First-principles data

At the GGA-PBE level, the (112̄0) surface of ordered Mg₀.₅Zn₀.₅O (P3m1, trigonal) (4.9 Å film) (remark: doubtful: it includes the strain energy of another functional's geometry) shows a surface energy of 1.4 J/m2. According to LDA, the (001) surface of rocksalt indium nitride (Fm3̄m, cubic) (11.6 Å film) (remark: doubtful: it includes the strain energy of another functional's geometry) has a surface energy of 1.1 J/m2. According to vdW-DF2, the (100) surface of hafnium germanate (Cmmm, orthorhombic) (12.9 Å film) (remark: doubtful: it includes the strain energy of another functional's geometry) has a surface energy of 0.7 J/m2. According to r²SCAN, the (100) surface of orthorhombic perovskite strontium hafnate (Pnma, orthorhombic) (8.7 Å film) has a surface energy of 1.5 J/m2. At the GGA-PBE level, the (010) surface of In₂AlN₃ (Imm2, orthorhombic) (15.2 Å film) (remark: doubtful: it includes the strain energy of another functional's geometry) shows a surface energy of 1.5 J/m2. At the optB88-vdW level, the (112̄0) surface of VMoN₂ (P6̄m2, hexagonal) (5.6 Å film) (remark: doubtful: it includes the strain energy of another functional's geometry) shows a surface energy of 2.7 J/m2. At the PET-MAD-S 1.6 (machine-learned potential) level, the (001) surface of HfTi4N5 (Immm) (7.6 Å film) shows a surface energy of 3.1 J/m2. Measurements on SiC (hexagonal, P63mc) find a mean surface energy of 3 J/m². According to LDA, the (11-20) surface of SiC (R3m) (7.7 Å film) (remark: doubtful: it includes the strain energy of another functional's geometry) has a surface energy of 3.0 J/m2. At the PET-MAD-S 1.6 (machine-learned potential) level, the (101̄0) surface of wurtzite aluminum phosphide (13.4 Å film) shows a surface energy of 0.9 J/m2. At the GGA-PBEsol level, the (110) surface of TiReFeCo (P4mm, tetragonal) (8.3 Å film) (remark: doubtful: it includes the strain energy of another functional's geometry) shows a surface energy of 2.5 J/m2. When Au (Fm-3m) is measured, the mean surface energy is 1.41 J/m² (at melting point, in vacuum, zero creep). At the GGA-PBEsol level, the (311) surface of Au (Fm-3m) (11.1 Å film) shows a surface energy of 1.2 J/m2. According to PET-OMat-S+D3(BJ) (machine-learned potential), the (112̄0) surface of BeZnSTe (R3m, rhombohedral) (3.9 Å film) has a surface energy of 0.2 J/m2. At the GGA-PBEsol level, the (0001) surface of Fe3Sn (P63/mmc) (6.4 Å film) shows a surface energy of 1.7 J/m2. According to MACE-MPA-0 (machine-learned potential), the (112̄0) surface of CdGePAs (R3m, rhombohedral) (10.2 Å film) has a surface energy of 0.1 J/m2. At the PBE+D3 level, the (110) surface of rock-salt LiCl (Fm-3m) (3.6 Å film) (remark: doubtful: it includes the strain energy of another functional's geometry) shows a surface energy of 0.4 J/m2. At the r²SCAN level, the (101) surface of beta-BaZn₂As₂ (11.7 Å film) (remark: doubtful: it includes the strain energy of another functional's geometry) shows a surface energy of 0.6 J/m2.